Simulation summary

rhombohedral magnesium metasilicate (space group R32, No. 155); PBE; theoretical density 3.736 g/cm³; mean nearest-neighbor separation 1.856 Å; lattice parameter a 4.895 Å; lattice constant c 12.90 Å; mean Mg–neighbor distance (3 nearest neighbors) 1.954 Å [experiment: MgSiO3 (enstatite, Pbca): density 3.19 g/cm³ (initial density before shock)]
rhombohedral ordered LiTa0.5Nb0.5O3 (space group R3, No. 146); PBE; theoretical density 5.897 g/cm³; mean nearest-neighbor separation 1.935 Å; lattice parameter a 5.181 Å; lattice constant c 13.94 Å; mean Nb–neighbor distance (3 nearest neighbors) 1.899 Å; mean Ta–neighbor distance (3 nearest neighbors) 1.903 Å
orthorhombic ordered TaNbMo0.5W0.5P3 (space group Amm2, No. 38); r²SCAN; theoretical density 9.119 g/cm³; mean nearest-neighbor separation 2.491 Å; lattice parameter a 6.528 Å; lattice constant b 3.292 Å; lattice constant c 17.17 Å; mean Mo–neighbor distance (6 nearest neighbors) 2.478 Å
cubic ZrTa3C4 (space group Pm-3m, No. 221); PBEsol; theoretical density 12.49 g/cm³; mean nearest-neighbor separation 2.246 Å; lattice parameter a 4.493 Å; mean Ta–neighbor distance (6 nearest neighbors) 2.246 Å; mean Zr–neighbor distance (6 nearest neighbors) 2.246 Å
monoclinic ordered Ge0.5Sn0.5O2 (space group P2_1/c, No. 14); PBE; theoretical density 6.363 g/cm³; mean nearest-neighbor separation 1.935 Å; lattice parameter a 5.537 Å; lattice constant b 4.693 Å; lattice constant c 5.552 Å; β angle of the conventional unit cell 112.5 °
monoclinic PbCdTeSO6 (space group Pm, No. 6); PBEsol; theoretical density 6.352 g/cm³; mean nearest-neighbor separation 1.877 Å; lattice parameter a 3.999 Å; lattice constant b 5.529 Å; lattice constant c 6.809 Å; β angle of the conventional unit cell 92.71 °
orthorhombic HfMgB4 (space group Immm, No. 71); PBE; theoretical density 6.914 g/cm³; mean nearest-neighbor separation 2.027 Å; lattice parameter a 3.119 Å; lattice constant b 5.371 Å; lattice constant c 7.055 Å; mean Mg–neighbor distance (12 nearest neighbors) 2.522 Å
tetragonal K5SrCaP3 (space group I-4m2, No. 119); PBE; theoretical density 2.082 g/cm³; mean nearest-neighbor separation 3.278 Å; lattice parameter a 5.257 Å; lattice constant c 24.02 Å; mean Ca–neighbor distance (4 nearest neighbors) 3.028 Å; mean Sr–neighbor distance (4 nearest neighbors) 3.028 Å